Task: estimate the DFT-PBEsol result for BaFe2PAs (I4mm).
Answer: density of states within about 0.2 eV of the Fermi level 0.563 states/eV per atom

Task: estimate the DFT (LDA) result for CsC8 (P6/mmm).
Answer: density of states within about 0.2 eV of the Fermi level 0.222 states/eV per atom

Task: estimate the DFT-PBE result for half-Heusler yttrium palladium bismuthide.
Answer: bulk modulus 79 GPa

Task: estimate the PBE+D3 result for B1 silver bromide.
Answer: Poisson's ratio (Hill average) 0.400, longitudinal speed of sound in a polycrystal 2.945 km/s, transverse speed of sound in a polycrystal 1.205 km/s and elastic Debye temperature 140.6 K
Measurements on AgBr (Fm-3m) find a Poisson's ratio of 0.401 (isotropic-solid value), a longitudinal speed of sound of 2.9 km/s and a Debye temperature of 140 K (calorimetric, fit at T near theta/2).

Task: estimate the DFT-PBEsol result for Ta2Nb2AsP3 (Pmm2) (+1.2% uniaxial strain along [100]) (remark: doubtful: the k-mesh, or the interpolation on it, may be too coarse).
Answer: density of states within about 0.2 eV of the Fermi level 0.117 states/eV per atom

Q: What does DFT-PBE give for Li6SiMoO8 (Pm)?
A: The shortest distance from Si to its first shell of neighbours is 1.653 Å and the longest distance from Si to its first shell of neighbours is 1.668 Å.

Q: What does DFT (LDA) give for NbWO4 (I-4m2) (+2.25% uniaxial strain along [100])?
A: The lattice constant c is 8.313 Å, the density is 8.632 g/cm³, the mean distance to the nearest neighbour is 1.978 Å, the shortest distance from O to its first shell of neighbours is 1.961 Å, the longest distance from O to its first shell of neighbours is 2.124 Å and the mean transverse strain is -0.230 %.

Task: estimate the SevenNet-l3i5 (machine-learned potential) result for the tantalum molybdenum selenide TaMoSe4 (P-6m2, no. 187) (remark: doubtful: it includes the strain energy of another functional's geometry).
Answer: formation energy -0.73 eV/atom